We ran DFT (r2SCAN) on Pt₆WNb in P6̄m2, #187 and found that its Fermi-level DOS including spin-orbit effects is 0.34 per eV per atom and its cohesive energy E_c including the spin-orbit interaction is 6.05 eV per atom.

When SnMnBa₂O₆ in Fm3̄m, #225 is calculated with r2SCAN+U, the magnitude of e²qQ/h at the O site is 7.90 MHz and the highest O NQR frequency is 2.37 MHz.